At the GFN1-xTB (tight binding) level, rock-salt lead selenide (Fm-3m) shows an energy relative to the Cmcm phase of 12.32 meV per atom.
According to PET-OMAD-S (machine-learned potential), rock-salt HgS (Fm-3m) (started as rocksalt) (remark: doubtful: it includes the strain energy of another functional's geometry) has an energy relative to the Cmcm phase of -90.30 meV per atom.
According to non-SCC DFTB (tight binding), alpha-quartz SiO2 (P3221) has an energy relative to the Cmcm phase of -17.04 meV per atom.
At the r²SCAN+rVV10 level, bracewellite (HCrO2) (remark: doubtful: it includes the strain energy of another functional's geometry) shows an energy relative to the Cmcm phase of -42.82 meV per atom.
According to MACE-MPA-0 (machine-learned potential), zinc-blende tin telluride (remark: doubtful: it includes the strain energy of another functional's geometry) has an energy relative to the Cmcm phase of 209.5 meV per atom.
According to LDA, tetragonal NaNbO3 (P4/mbm) (remark: doubtful: it includes the strain energy of another functional's geometry) has an energy relative to the Cmcm phase of 5.30 meV per atom.
At the SCAN level, InI (P63/mmc) shows an energy relative to the Cmcm phase of 119.2 meV per atom.
According to GGA-PBEsol, Ag2S (Cmcm) (started as P21/c) (remark: doubtful: it relaxed to a cell whose proportions differ from the given one's by over 8%) has an energy relative to the Cmcm phase of 0.42 meV per atom.
At the rev-vdW-DF2 level, alpha-molybdenum trioxide shows an energy relative to the Cmcm phase of -17.60 meV per atom.
According to GGA-PBEsol, ilmenite TiFeO3 (R-3) (remark: doubtful: it includes the strain energy of another functional's geometry) has an energy relative to the Cmcm phase of -131.5 meV per atom.
At the MACE-MPA-0 (machine-learned potential) level, gold dioxide (Fm-3m) (remark: doubtful: it includes the strain energy of another functional's geometry) shows an energy relative to the Cmcm phase of 130.4 meV per atom.
According to revPBE, calcium monosilicide (P63/mmc) (remark: doubtful: it includes the strain energy of another functional's geometry) has an energy relative to the Cmcm phase of 495.1 meV per atom.
According to MACE-MPA-0 (machine-learned potential), perovskite CdVO3 (Pnma) has an energy relative to the Cmcm phase of 22.32 meV per atom.